binary-encounter-Bethe (BEB) theory on Hartree-Fock orbitals with an ωB97M-V threshold predicts that gaseous ZrCl3(NH2) (name: amidotrichlorozirconium) (remark: not checked against measurements; Hartree-Fock's electronic state may differ from DFT's) has a total electron-impact ionization cross section at 12 eV of 0.167 Å², a total electron-impact ionization cross section at 15 eV of 1.57 Å², a total electron-impact ionization cross section at 20 eV of 5.36 Å², a total electron-impact ionization cross section at 30 eV of 10.2 Å², a total electron-impact ionization cross section at 50 eV of 14.2 Å² and a total electron-impact ionization cross section at 70 eV of 15.1 Å².
binary-encounter-Bethe (BEB) theory on Hartree-Fock orbitals with an ωB97M-V threshold gives gaseous WF3Cl3 (name: trichlorotrifluorotungsten) (remark: not checked against measurements; Hartree-Fock's electronic state may differ from DFT's) a total electron-impact ionization cross section at 12 eV of 0.0173 Å², a total electron-impact ionization cross section at 15 eV of 0.661 Å², a total electron-impact ionization cross section at 20 eV of 3.15 Å², a total electron-impact ionization cross section at 30 eV of 7.82 Å², a total electron-impact ionization cross section at 50 eV of 12.4 Å² and a total electron-impact ionization cross section at 70 eV of 13.8 Å².
binary-encounter-Bethe (BEB) theory on Hartree-Fock orbitals with an ωB97M-V threshold gives gaseous B2Br4 (name: diboron tetrabromide) (remark: not checked against measurements) a total electron-impact ionization cross section at 12 eV of 0.477 Å², a total electron-impact ionization cross section at 15 eV of 3.03 Å², a total electron-impact ionization cross section at 20 eV of 7.80 Å², a total electron-impact ionization cross section at 30 eV of 13.6 Å², a total electron-impact ionization cross section at 50 eV of 17.8 Å² and a total electron-impact ionization cross section at 70 eV of 18.2 Å².
binary-encounter-Bethe (BEB) theory on Hartree-Fock orbitals with an ωB97M-V threshold gives gaseous (CH2SiCl2)2 (name: 1,1,3,3-tetrachloro-1,3-disilacyclobutane) (remark: not checked against measurements) a total electron-impact ionization cross section at 12 eV of 0.233 Å², a total electron-impact ionization cross section at 15 eV of 2.02 Å², a total electron-impact ionization cross section at 20 eV of 7.19 Å², a total electron-impact ionization cross section at 30 eV of 14.5 Å², a total electron-impact ionization cross section at 50 eV of 20.5 Å² and a total electron-impact ionization cross section at 70 eV of 21.6 Å².